Computed values

TaVSi6C8 (Pm), +1.5% uniaxial strain along [100] / DFT (PBEsol) / reflectivity R(λ = 589 nm) 31.56 % / refractive index at 589 nm 3.354 / k (589 nm) 0.803 / refractive index at 193 nm 3.065 / k (193 nm) 1.879
CuHfLiNbSn4 (Pmm2) / DFT (r2SCAN) / reflectivity R(λ = 589 nm) 56.46 % / refractive index at 589 nm 3.611 / k (589 nm) 3.451 / refractive index at 193 nm 1.201 / k (193 nm) 2.717
AcAgO6Te (P312) / rMS-RPBEl / reflectivity R(λ = 589 nm) 24.42 % / refractive index at 589 nm 1.841 / k (589 nm) 1.293 / refractive index at 193 nm 1.913 / k (193 nm) 0.314
Al2LaO6Sc (P-3m1), [11-20] axis strained uniaxially by +1.5% / G0W0+BSE / reflectivity R(λ = 589 nm) 11.95 % / refractive index at 589 nm 2.056
A15 Mo3Si (Pm-3n), -1.5% biaxial strain in the (001) plane / DFT (r2SCAN) / reflectivity R(λ = 589 nm) 58.19 % / refractive index at 589 nm 4.388 / k (589 nm) 3.599 / refractive index at 193 nm 1.804 / k (193 nm) 2.636
Al4GaN4As (I-4m2) / DFT (r2SCAN) (remark: doubtful) / reflectivity R(λ = 589 nm) 7.160 % / refractive index at 589 nm 1.681 / k (589 nm) 0.235
Ru2RhNi2Ga5 (R-3m), +1% uniaxial strain along [0001] / DFT (r2SCAN) / reflectivity R(λ = 589 nm) 48.44 % / refractive index at 589 nm 2.710 / k (589 nm) 2.694 / refractive index at 193 nm 2.492 / k (193 nm) 2.197
alpha-tungsten(VI) oxide (P4/ncc), [001] axis strained uniaxially by +0.75% / TPSSh (remark: doubtful) / reflectivity R(λ = 589 nm) 22.92 % / k (589 nm) 0.041
SSe7Sn3Ti (Pm), -2.4% (001) biaxial strain, out-of-plane dimension fixed / rev-vdW-DF2 / reflectivity R(λ = 589 nm) 38.64 % / refractive index at 589 nm 3.614 / k (589 nm) 1.507 / refractive index at 193 nm 1.219 / k (193 nm) 2.393
Bi2FInO4 (C2/m), biaxially strained by +1.6% in the (001) plane / HSE06+BSE / reflectivity R(λ = 589 nm) 18.79 % / refractive index at 589 nm 2.530
Au2In3P5 (P4/mmm) / DFT (PBEsol) / reflectivity R(λ = 589 nm) 60.76 % / k (589 nm) 3.673 / refractive index at 193 nm 0.917
LaPt4Si (Cmmm), in the unit cell of LaNi4Si / DFT (PBEsol) / reflectivity R(λ = 589 nm) 60.92 % / refractive index at 589 nm 2.748 / k (589 nm) 3.752 / refractive index at 193 nm 1.726 / k (193 nm) 2.011